First-principles data

- Co3Si (P6_3/mmc), -2.4% uniaxial strain along [0001]: HISS softest optical mode frequency at q = 0 (negative if unstable) -72.89 cm^-1
- CuSb (Fm-3m): LDA average DOS within approximately ±0.2 eV of the Fermi level 0.443 states/eV per atom, average vF 12.42 10⁵ m/s, directionally averaged bare plasma frequency 10.01 eV, bulk resistivity × MFP, directional mean 6.312 10⁻¹⁶ Ω m²
- Na3Ba3P2Sb (P-62m): M06-HF calculated energy band gap 5.36 eV
- BaZnNiGa (R3m): HSE06 (remark: without LO-TO splitting) highest-frequency Γ mode without LO–TO splitting 216 cm^-1